We ran HISS on an N vacancy near the interface of SiO2 on Si3N4 (model 2) (1.2 Å from interface 2 in a-Si3N4, coordinated by 3 Si) (remark: one site in one model; the defect moves or rebonds away from this site; the same calculation in HSE06 missed its lab check) and found that its (+1/-1) charge transition level above the a-Si3N4 VBM is 2.68 eV.